{"formula": "NbAs (001) deposited on SrS (100)", "xc": "r2SCAN+rVV10", "remark": "this method failed a lab check: work of separation", "W_sep [J/m²]": 0.44}
{"formula": "Zr2AuAl", "sg": "Pmmm", "xc": "r²SCAN", "magnitude of C_Q(Au) [MHz]": 252, "maximum gold nuclear quadrupole resonance (NQR) frequency [MHz]": 143}
{"formula": "tetragonal Al3Ir4Sc", "sg": "P4/mmm", "case": "193Ir Mössbauer spectroscopy", "xc": "r²SCAN", "electric quadrupole splitting at the iridium nucleus [mm/s]": -0.50, "zz component of the Ir electric-field-gradient tensor in its principal axis system [×10²¹ V/m²]": -3.17, "(V_xx − V_yy)/V_zz at the Ir site": 0.31}
{"formula": "CdSb-type zinc monoarsenide", "case": "Te-for-As substitution", "xc": "HSE", "remark": "further charges may be stable", "charge-state transition level (+1/−1) referenced to the VBM [eV]": 0.84, "charge-state transition level (+1/−1) under the CBM [eV]": 0.06}